Simulation summary

Compound, Case, Functional, Remark, Result
the aqueous cleavage of the Si-O bond of SiF3-OB(OH)2 (a cluster model of borosilicate glass) by F⁻, "3 further explicit waters, etchant at 1 mol/L, associative path", DLPNO-CCSD(T)/CBS//B3LYP-D4 plus ωB97M-V/SMD solvation, this method missed its lab check, "G(TS4) − G(separated reactants) for Si-O cleavage at 25 °C -14.8 kJ/mol; product-complex free energy at 25 °C, referenced to the free reactants -38.7 kJ/mol"
gas-phase reaction TiEt(NMe2)3 → Ti(NMe2)3 + Et, -, a collision-limit estimate on r²SCAN-D4//PBE0-D3(BJ), not checked against measurements, log10 of the upper limit to the high-pressure-limit rate constant (s⁻¹) at 200 °C -7.1; log10 of the upper limit to the high-pressure-limit rate constant (s⁻¹) at 300 °C -2.5; log10 of the upper limit to the high-pressure-limit rate constant (s⁻¹) at 400 °C 0.8
"a-SiC:H (42 at.% H, Si40C44H60)", "reaction Si-CH3 + H2O → Si-OH + CH4 of one molecule with one Si-CH3 bond, at one 1.89 Å bond picked for a low product, with the attacked Si bonded to 3 C and 1 Si, and the leaving C to 3 H and 1 Si at angles of 107°, 107° and 119° to the bond", r²SCAN+rVV10, "barely checked against measurements; the glass is a bond-switching model; probably about 0.2 eV too low, to judge by coupled cluster on molecules", energy of the transition state with respect to the separated reactants (free molecule and glass) 1.86 eV; E_a (from the molecule's lowest state next to the bond) 1.42 eV
"AlN(0001), with NH2 on three in four of the top Al atoms and NH3 on the rest, carrying the product of N-H* + MoOCl4 → N-MoOCl3* + HCl", "H2 adsorbed, 1.00 nm² cell, gas at 10 Pa", transition-state theory on optB88-vdW//r²SCAN+rVV10, not checked against measurements; the polar slab has an unscreened field; the precursor's own reaction is doubtful; the reference surface relaxed to a lower form, "lg θ_eq for molecular adsorption at 250 °C, with no reactions considered -7.3"
Ge(100)-2×1 with the dangling bond of every dimer atom saturated by one H, "etch step (*Ge)2(*GeH)GeH + H2O(g) + H2O(g) → (*Ge)(*GeH)GeH(OH) + *GeH + H2O(g) (H2O breaking the Ge-Ge back bond, with a second H2O as the proton's relay), in-plane cell area of 1.28 nm²", r²SCAN+rVV10, -, zero-point vibrational energy (ZPVE) correction to the barrier height from the adsorbed state -0.10 eV; transition-state ZPVE relative to that of the separated reactants 0.02 eV; zero-point contribution to the pre-reaction co-adsorption energy of the two molecules 0.12 eV; zero-point energy correction to the reaction energy from separated reactants to separated products -0.01 eV
amorphous InGaZnO4 of low density (5.53 g/cm³), "11 O atoms (those within 4 Å of the defect) at an O vacancy (charge +2; the missing O was bonded to 2 In, 1 Ga and 1 Zn; nearest metals Ga at 2.2 Å, In at 2.3 Å, In at 2.6 Å, Zn at 3.7 Å and Zn at 3.7 Å)", r2SCAN meta-GGA, "not checked against measurements; a learned potential made the glass; includes a lasting rearrangement of the glass; without the cell's charged background, about 0.2 eV higher per unit of positive charge", average defect-induced change in the initial-state O 1s binding energy of the same atoms 0.15 eV
Cl at the Σ9 (111)/(-1-15)[1-10] asymmetric tilt grain boundary in fcc Cu, "substitutional at Cu site, 3.01 solute atoms/nm²", r²SCAN + Landauer transport, this method missed its lab check on pure metals' clean boundaries; a lower structure may exist; the solute changed the boundary's structure; may not be converged, RA_doped − RA_clean 0.325 fΩ m²; area-specific resistance 0.468 fΩ m²; ⟨R⟩ for electrons impinging from the (111) grain 34.0 %; ⟨R⟩ for electrons impinging from the (-1-15) grain 34.9 %; Landauer conductance per unit area 0.7359 ×10¹⁵ S/m²
"solid Sc(C8H16B)(C5HMe4)2 (C8H16B has SMILES [BH2-]1C2CCCC1CCC2, C5HMe4 has SMILES Cc1c(C)c(C)[cH-]c1C)", "molecular crystal, space group P-1, 4 formula units per primitive cell, an ordered model of a disordered crystal", PBE0-D4//rev-vdW-DF2, the same calculation in rev-vdW-DF2 missed its lab check on differences between like compounds, "electronic sublimation energy (no vibrational corrections) 120.4 kJ/mol; molar enthalpy of sublimation at T = 298 K, taken as the electronic sublimation energy minus 2RT 115.5 kJ/mol; van der Waals (D4) contribution to the static-lattice sublimation energy 141.7 kJ/mol"
gas-phase electron-impact dissociative ionization e + CHF2CF2 → CHF2CF⁺ + F + 2e, "parent molecule: 1,1,2,2-tetrafluoroethyl radical", r²SCAN-D4//ωB97X-D3(BJ), not checked against measurements, thermodynamic threshold (T = 0 K) 14.81 eV
gas-phase reaction Co(acac)(C4H6) → Co(acac) + butadiene, "C4H6: butadiene, acac: acetylacetonato", ωB97M(2)//PBE0-D3(BJ), not checked against measurements; a ground state's spin is unsure, bond dissociation enthalpy (BDE) at 298 K 218.4 kJ/mol
the gas-phase reaction AlH2I → AlHI + H, -, a collision-limit estimate on ωB97M-V//PBE0-D3(BJ), not checked against measurements, log10 of the upper limit to the high-pressure-limit rate constant (s⁻¹) at 200 °C -21.7; log10 of the upper limit to the high-pressure-limit rate constant (s⁻¹) at 300 °C -14.9; log10 of the upper limit to the high-pressure-limit rate constant (s⁻¹) at 400 °C -10.2
bare Ru(0001) substrate, "ordered monolayer of the carboxylic acid C13H23F3O2 (R-COOH → RCOO* + ½ H2, R = 12,12,12-trifluorododecyl)", optB88-vdW on rev-vdW-DF2 geometries, "not checked against measurements; a small difference, which magnifies errors", grafting energy per additional molecule between grafting densities of 3.17 and 3.97 nm⁻² (negative = favourable) -3.2 eV; grafting energy per additional molecule between grafting densities of 3.97 and 4.54 nm⁻² (negative = favourable) -3.3 eV
clean molybdenum (110) surface, "reaction MoCp2H2 → MoH(C5H5)2* + H* (MoCp2H2 = bis(cyclopentadienyl)dihydridomolybdenum) at a full inhibitor layer of (dimethylamino)trimethylsilane (bound by SiMe3(NMe2) → SiC5H14N* + ½ H2; 2.0 per nm²), supercell area of 1.54 nm²", rev-vdW-DF2//r²SCAN+rVV10, "not checked against measurements; the inhibitors move aside, over an unknown barrier", reaction energy from the separated reactants to the adsorbed products -1.44 eV
bixbyite indium(III) oxide, "N dopant on an O site, lowest-energy configuration for each charge state", r2SCAN meta-GGA, not checked against measurements, "charge-state -1 relaxation volume, Fermi level pinned to the valence band edge 3.2 Å³; relaxation volume (charge state -1, electron reservoir at the CBM) -2.2 Å³; (dE_f/dε_∥)_min over orientations, (001) biaxial strain, tension positive, q = -1, E_F = E_VBM -36 meV/%; (dE_f/dε_∥)_max over orientations, (001) biaxial strain, tension positive, q = -1, E_F = E_VBM -31 meV/%; strain sensitivity of the defect formation energy under [110] uniaxial tensile stress, signed minimum over orientations (q = -1, Fermi level at VBM) -16 meV/%; upper limit over orientations of the formation energy vs. tensile strain slope, uniaxial stress along [110], charge -1, Fermi energy at the valence band edge -8 meV/%"
β-Si3N4(0001) surface with 6.0 NH2 and 6.0 NH groups per nm², "C atom (in C4H14HfN3; bonded to 3 H and N; one of 4 alike) of the adsorbed product of the step N-Hf(NMe2)3* + NH3 → N-Hf(NH2)(NMe2)2* + HNMe2 (earlier: Hf(NMe2)4 binds at N-H and loses NMe2 as HNMe2), adsorbate coverage of 0.67 per nm²", r²SCAN ΔSCF on r²SCAN+rVV10 geometries, "its lab check passed, but had no case like this; the product may have lower forms", C 1s core-electron binding energy (CEBE) from the adsorbate-free substrate's vacuum level on a scale anchored to one measured line 289.19 eV
clean tungsten (110) surface, "Mo(CO)6 adsorbed on a full inhibitor layer of methanethiol (bound by MeSH → CH3S* + ½ H2; 8.1 per nm²), A = 1.48 nm², P = 10 Pa", transition-state theory on r²SCAN+rVV10, not checked against measurements; with estimated vibrations, "lg θ_eq for molecular adsorption at 250 °C, with no reactions considered -9.1"
transition state of the gas-phase protolysis Pt(CH3)2(cod) + HCl → Pt(CH3)(cod)Cl + CH4, "singlet path; cod: 1,5-cyclooctadiene", ωB97X-D3(BJ), -, distance between the H and C atoms of the bond being made 1.37 angstrom; Mayer bond order between the bond-forming H and C atoms 0.43
the aqueous cleavage of the Si-H bond of SiH(SiH3)2-H (a cluster model of silicon) by water (helped by HF), "3 further explicit waters, etchant at 1 mol/L, associative path", ωB97M-V/C-PCM//B3LYP-D4, this method missed its lab check, "ΔG‡(25 °C, largest rise from reactants or any earlier minimum) 154.5 kJ/mol; log10 of the reaction rate per bond in 1/s from the Eyring equation at 25 °C with 1 M etchant -14.3"
"t-HfO2 (100) slab in vacuum (P42/nmc, 8 cation layers)", "indexed with a = 3.6 Å, b = 3.6 Å, c = 5.2 Å, coverage of 3 NH3 per 37 Å² on each surface", r²SCAN on r²SCAN+rVV10 geometries, not checked against measurements, "E_surf (mean of both faces, relative to the crystal and free NH3 at 0 K) 0.30 J m⁻²; E_form from bulk monoclinic P21/c and free molecular NH3 at 0 K 233.1 meV per cation; polymorph energy of the bulk from which the slab was cut, measured from the monoclinic (P21/c) bulk 147.5 meV per cation"
the gas-phase ligand exchange Ti(CH3)Cl3 + AlH3 → TiHCl3 + AlH2(CH3), -, transition-state theory with Eckart tunneling on PW6B95-D3(BJ)//ωB97X-D3(BJ), "not checked against measurements; a lower saddle may exist; overstated, as the saddle lies below the reactants", decadic logarithm of the reaction rate constant in cm³ per molecule per second at 100 °C in the high-pressure limit -13.0; decadic logarithm of the reaction rate constant in cm³ per molecule per second at 200 °C in the high-pressure limit -13.1; decadic logarithm of the reaction rate constant in cm³ per molecule per second at 300 °C in the high-pressure limit -13.1; decadic logarithm of the reaction rate constant in cm³ per molecule per second at 400 °C in the high-pressure limit -13.2
gas-phase reaction ZnCl(OEt) → ZnCl(OH) + C2H4, -, transition-state theory on ωB97M-V//PBE0-D3(BJ), not checked against measurements, "log10 of the first-order rate coefficient at the high-pressure limit, in s⁻¹, at 200 °C -14.8; log10 of the first-order rate coefficient at the high-pressure limit, in s⁻¹, at 300 °C -9.8; log10 of the first-order rate coefficient at the high-pressure limit, in s⁻¹, at 400 °C -6.4"
"t-ZrO2 (112) slab in vacuum (P42/nmc, 8 cation layers)", "each surface loses 3 O per 37 Å² cell and gains 2 F per O lost, hkl referred to a 3.6 × 3.6 × 5.2 Å cell", one-shot HSE06 on r²SCAN+rVV10 orbitals and geometries, this method missed its lab check; it may have no barrier to the lower form; only metastable; the k-mesh can miss a band edge, bulk-referenced ionization potential (average of the two surfaces) 10.56 eV
(101) surface of α-cristobalite SiO2 with a single-silanol density of 4.9 nm⁻², "etch step (*O)2SiF2 + H2S(g) → (*O)SiF2(SH) + *OH (H2S breaking the Si-O back bond; once the site has reacted with 1 HF), in-plane cell area of 1.63 nm²", transition-state theory on RPBE//r²SCAN+rVV10, r2SCAN+rVV10 missed its lab check on barriers; a higher saddle may lie on the way, log base 10 of the number of barrier crossings per second per open site from the gas at 25 °C and 1 Torr -27.7; log base 10 of the number of barrier crossings per second per open site from the gas at 250 °C and 1 Torr -15.1; log base 10 of the number of barrier crossings per second per open site from the gas at 600 °C and 1 Torr -8.2; common logarithm of the rate coefficient in s⁻¹ for crossing the barrier from the adsorbed state at 25 °C -19.4
TiO2 (anatase) with mixed substitutional and interstitial Ga doping (3 in place of Ti and 1 interstitial per 12 f.u.), "minimum-energy configuration among those examined, symmetry P1, at zero applied stress, ideal anatase axes ordered a ≤ b", DFT-LDA, not checked against measurements; includes local shifts around the defects, average polar shift of Ti in the a direction 0.005 angstrom; b component of the average Ti polar displacement 0.017 angstrom; site-averaged Ti polar displacement δ_c 0.016 angstrom; point-charge polarization with formal ionic charges 9.2 μC cm⁻²